With r²SCAN, we obtain for Mg2Ir [I4/mmm] a field gradient Vzz (Mg) of 0.81 ×10²¹ V/m², a field gradient's asymmetry (Mg) of 0.00, a quadrupole coupling size (Mg) of 3.91 MHz and a highest NQR line (Mg) of 1.17 MHz.

Calculations on NaTlRuBr6 [C2] with r2SCAN+rVV10 yield an electron density of states mass of 9.5 m_e, an effective density of conduction states at 300 K of 7.3e+20 per cm³, a distance to the next conduction band of its spin of 0.00 eV, a hole mass of 4.4 m_e, a hole density of states mass of 4.1 m_e and an effective density of valence states at 300 K of 2e+20 per cm³.

With r²SCAN, we obtain for LaPd5Sn [P4/mmm] a field gradient Vzz (La) of -2.29 ×10²¹ V/m², a field gradient's asymmetry (La) of 0.00, a quadrupole coupling size (La) of 11.4 MHz, a highest NQR line (La) of 2.45 MHz, a field gradient Vzz (Sn) of -2.65 ×10²¹ V/m² and a field gradient's asymmetry (Sn) of 0.00.

With r2SCAN+U+rVV10, we obtain for CsCrI3 [Pbcn] an elastic constant (C11) of 28.5 GPa, an elastic constant (C12) of 10.9 GPa, an elastic constant (C13) of 6.5 GPa, an elastic constant (C22) of 30.7 GPa, an elastic constant (C23) of 6.8 GPa and an elastic constant (C33) of 27.8 GPa.